First-principles data

clean (111) surface of aluminum, surface Al atom (bonded to 7 Al, and to F of the adsorbate; 0.3 Å above the adsorbate-free surface's top heavy atom) beside reacted SF6 (split into F3S (with no bond to the surface) and 3 × F (on Al)), surface concentration Γ = 0.91 nm⁻² by r2SCAN ΔSCF on r2SCAN+rVV10 geometries (remark: its lab check passed, but had no case like this; other products may be lower) -> core-level Al 2p3/2 binding energy (from the Fermi level, calibrated to one measured line) 72.93 eV, core-level Al 2p3/2 binding-energy shift (relative to the substrate's own line) 0.28 eV, initial-state part of the Al 2p3/2 shift (relative to the substrate's own line) 0.02 eV, final-state (screening) part of the Al 2p3/2 shift (relative to the substrate's own line) 0.26 eV
bare amorphous Al2O3, surface Al atom (bonded to 3 O, and to Cl of the adsorbate; 0.5 Å below the adsorbate-free surface's top heavy atom) beside intact adsorbed AlCl3, coverage 0.90 per nm² by r2SCAN ΔSCF on r2SCAN+rVV10 geometries (remark: its lab check passed, but had no case like this; one small patch, and a learned potential made the glass; partly dissociated, with a bond stretched by over 18%; its calibration, in a metal, may not carry over; a bond of the surface opens) -> core-level Al 2p3/2 binding energy (from the vacuum level of the adsorbate-free surface, calibrated to one measured line) 80.78 eV